Computed values

Ga2V3S6 (#147)
functional: r2SCAN+rVV10
density: 4.30 g cm⁻³
decomposition energy (negative if stable): 174 meV/atom
cohesive energy of the solid: 4.52 eV per atom

θ-tantalum(III) nitride(30-31) slab (#187)
functional: r2SCAN
surface energy per unit area: 3.22 J m-2

ZnMnSe2 (#31)
functional: r2SCAN+rVV10
density: 4.91 g cm⁻³
decomposition energy (negative if stable): 23 meV/atom
cohesive energy of the solid: 3.49 eV per atom
measured: Zn0.5Mn0.5Se (alloy, wurtzite, P63mc): density = 4.7869 g/cm³ (X-ray density, X-ray diffraction)

Ca3TiOS4 (#1)
functional: r2SCAN
net spin moment: 0.00 μB/atom

Cd2SnAs2 (#164)
functional: r2SCAN+rVV10
elastic shear modulus: 31 GPa
Young modulus: 79 GPa

Cs8CrO5(N3)3F (P1), (110) surface, no spin
functional: r2SCAN+rVV10
remark: perhaps lowered by a distortion
surface energy per unit area: 0.28 J m-2

BaMn3S4 (P2/c)
functional: HSE06
net spin moment: 0.00 μB/atom

MgMo2Se7 (P21)
functional: r2SCAN+rVV10
density: 5.46 g cm⁻³
decomposition energy (negative if stable): 53 meV/atom

Sr2AuHg (#225)
functional: r2SCAN+rVV10
atomic volume: 28.6 A^3/atom

CrRuTe3 (#12)
functional: r2SCAN+rVV10
atomic volume: 23.1 A^3/atom

CoGaTaS5 (P-3m1)
functional: r2SCAN+rVV10
formation energy from the elements: -0.83 eV per atom

VW4Si3 (#140)
functional: r2SCAN
elastic shear modulus: 144 GPa
Young modulus: 368 GPa

MnAu2Sn3 (#156)
functional: r2SCAN
density: 8.96 g cm⁻³
decomposition energy (negative if stable): 58 meV/atom
cohesive energy of the solid: 3.43 eV per atom
DOS at the Fermi level: 0.35 per eV per atom

YHf3N5 (#63)
functional: PET-MAD, harmonic, on a structure that the potential relaxed and DFT didn't
minimum optical mode frequency at Γ from a machine-learning force field (MLFF, imaginary modes negative): 54 cm^-1
highest Γ-point phonon frequency without LO-TO splitting (machine-learning potential): 744 cm^-1
lowest vibrational wavenumber among modes that double the unit cell (machine-learned force field, negative when imaginary): 36 cm^-1
largest imaginary phonon frequency from a machine-learning potential (given as negative, 0 if none): 0 cm^-1
highest phonon wavenumber calculated with a machine-learning force field: 744 cm^-1
first moment of the normalised phonon DOS from a machine-learned potential: 343 cm^-1

Cr2Si5O12 (P-1)
functional: r2SCAN+U
K_0: 45 GPa

Hf2MoO7 (#14)
functional: r2SCAN+rVV10
formation energy from the elements: -3.11 eV per atom